Computed values

Calculations on Pb on Hf's site in monoclinic HfO2 (P21/c) (charge -1, spin 1/2, about C1 symmetry) with PBEsol on HSE06 geometries (remark: this charge is never the stable one) yield a spin population summed over all Hf atoms of 0.06 electrons, a spin population summed over all O atoms of 0.65 electrons and a spin population summed over all Pb atoms of 0.29 electrons.